Computed values

Calculations on monoclinic NbMo₇ (C2/m) with DFT (LDA) yield a density of states within about 0.2 eV of the Fermi energy of 0.573 states/eV per atom.
Calculations on hexagonal rubidium graphite (P6/mmm) with DFT-PBE yield a density of states within about 0.2 eV of the Fermi energy of 0.239 states/eV per atom.
Calculations on hexagonal diplatinum silicide (P6₃/mmc) with AM05 yield a density of states within about 0.2 eV of the Fermi energy of 0.413 states/eV per atom.
Calculations on hexagonal Cr₄AlSnC₂ (P6̄m2) (biaxial ε∥ = -1.2%, (0001) plane) with DFT-PBEsol yield a density of states within about 0.2 eV of the Fermi energy of 0.916 states/eV per atom, a spin polarization ratio near the Fermi energy of -5.38 %, a largest local magnetic moment (spin contribution) of 0.428 μB, a strain energy per atom of 3.940 meV/atom and a mean biaxial stress (tension positive) of -4.608 GPa.
With AM05+SOC, we obtain for tetragonal ThGeSe (I4/mmm) (remark: doubtful) a density of states within about 0.2 eV of the Fermi energy of 0.188 states/eV per atom.
With r2SCAN+rVV10, we obtain for hexagonal TaMoSe₄ (P6̄m2) (+1.6% strain along the [112̄0] axis, no transverse cell relaxation) a density of states within about 0.2 eV of the Fermi energy of 0.407 states/eV per atom.
With DFT (LDA), we obtain for Ge2ZrNbO6 (Pmm2) a density of states within about 0.2 eV of the Fermi energy of 0.218 states/eV per atom.
With DFT-PBEsol, we obtain for tetragonal HfTiNbN₃ (I4mm) (biaxial ε∥ = +3%, (110) plane) a density of states within about 0.2 eV of the Fermi energy of 0.356 states/eV per atom and a mean biaxial stress (tension positive) of 16.77 GPa.
With DFT-PBE, we obtain for tetragonal MnNiAg₂ (P4/mmm) (in the MnNiZn₂ lattice) a density of states within about 0.2 eV of the Fermi energy of 0.583 states/eV per atom, a mean Fermi velocity ⟨vF⟩ of 4.301 10⁵ m/s, a spin polarization ratio near the Fermi energy of -44.08 % and a largest local magnetic moment (spin contribution) of 3.539 μB.
Calculations on trigonal WMo₂ (P3̄m1) (biaxial ε∥ = -1%, (0001) plane) with DFT (r2SCAN) yield a density of states within about 0.2 eV of the Fermi energy of 0.495 states/eV per atom, a mean Fermi velocity ⟨vF⟩ of 8.141 10⁵ m/s and a mean biaxial stress (tension positive) of -4.797 GPa.
Calculations on trigonal Fe₂Ni (P3̄m1) (biaxial ε∥ = -3.6%, (0001) plane) with TPSS yield a density of states within about 0.2 eV of the Fermi energy of 1.124 states/eV per atom, a mean Fermi velocity ⟨vF⟩ of 2.908 10⁵ m/s, a spin polarization ratio near the Fermi energy of -58.41 % and a largest local magnetic moment (spin contribution) of 2.476 μB.
With DFT (LDA), we obtain for cubic CoAuCuIn (F4̄3m) a density of states within about 0.2 eV of the Fermi energy of 0.669 states/eV per atom, a mean Fermi velocity ⟨vF⟩ of 4.555 10⁵ m/s and a largest local magnetic moment (spin contribution) of 0.489 μB.
With DFT (r2SCAN), we obtain for tetragonal VZn₂Ge (P4/mmm) (in the HfZn₂Ge lattice) a density of states within about 0.2 eV of the Fermi energy of 0.562 states/eV per atom, a mean Fermi velocity ⟨vF⟩ of 4.451 10⁵ m/s, a spin polarization ratio near the Fermi energy of 53.55 % and a largest local magnetic moment (spin contribution) of 2.085 μB.
Calculations on L11 CuNi (R-3m) with DFT (LDA) (remark: doubtful) yield a density of states within about 0.2 eV of the Fermi energy of 0.789 states/eV per atom.
With DFT (LDA), we obtain for NbReS2Se2 (P3m1) a density of states within about 0.2 eV of the Fermi energy of 0.772 states/eV per atom.
With rev-vdW-DF2, we obtain for trigonal SnSi₂CGe₂ (P3m1) a density of states within about 0.2 eV of the Fermi energy of 0.271 states/eV per atom.